Calculated properties

one-shot HSE06 on r2SCAN+rVV10 orbitals and geometries predicts that an antipolar o-ZrO$_{2}$ (210) film (Pbca, freestanding, 7 cation layers thick) (bare slab, Miller indices for a 10.1 × 5.3 × 5.1 Å cell) (remark: this method missed its lab check; the k-mesh can miss a band edge) has an ionisation energy (from the bulk band edge, face with the higher vacuum level) of 7.13 eV and an ionisation energy (from the bulk band edge, face with the lower vacuum level) of 7.00 eV.